Calculations on the (110) surface of ThCl4 in I41/amd (14.9 Å film) with r²SCAN yield an EA of 4.5 eV. Calculations on substitutional tin (SnIn) (site 1 of 4) in indium in I-43m (1 in every 29 substituted) with LDA (remark: doubtful) yield an average DOS within approximately ±0.4 eV of the Fermi level of 0.455 states/eV per atom. Calculations on an arsenic atom occupying a sulfur lattice site (AsS) in a sheet of tin disulfide (1 in every 24 substituted) with PBEsol yield a lattice parameter along the a axis of 3.644 Å, a distance between the outermost atomic planes of 3.234 Å, an average distance from the impurity site to the 3 nearest atoms of 2.712 Å and a relative change in area per atom of -0.007 %. With PBEsol, we obtain for Ga3Al3AsP5 in Cm a density of 3.478 g/cc, a mean nearest-neighbor separation of 2.367 Å, a lattice parameter along the a axis of 16.90 Å, a b-axis lattice constant of 3.885 Å, a unit cell dimension c of 7.768 Å and a conventional-cell β of 103.3 degrees. Calculations on Ti2N2O in Cc with r²SCAN yield a calculated width of the largest electronic gap close to EF of 1.707 eV and a calculated gap between the highest occupied and lowest unoccupied levels of 1.707 eV. Calculations on W7Ta in P-4m2 with EAM (force field) yield a volume per atom of 17 A^3/atom. With r²SCAN, we obtain for a neutral indium-on-hafnium antisite (InHf) in Hf3InN4 in Pm-3m (64-atom supercell, referenced to the pure elements) (remark: doubtful) a formation enthalpy of 4.1 eV. Calculations on Nb2AsP in Imm2 with PBEsol (remark: doubtful) yield an average DOS within approximately ±0.2 eV of the Fermi level of 0.185 states/eV per atom and a Fermi velocity averaged over the Fermi surface of 3.056 10⁵ m/s. Calculations on the (11-20) surface of B2NP in R3m (5.8 Å film) with PBE yield a calculated minimum direct band gap of 1.183 eV. Calculations on ordered Mg0.75Zn0.25Se(11-20) in R-3m (5.7 Å thick film) with PBE+D3(BJ) yield a workfunction of 4.3 eV. With PBE+D3(BJ), we obtain for an antimony atom occupying a selenium lattice site (SbSe) in β-indium monoselenide (1 in every 16 substituted) a lattice parameter along the a axis of 4.074 Å, a unit cell dimension c of 16.69 Å, an average distance from the impurity site to the 3 nearest atoms of 2.766 Å and a per-atom volume change ΔV/V0 of 1.020 %. Calculations on ordered In0.75Ga0.25N in Pm with revPBE yield a volume per atom of 15 A^3/atom.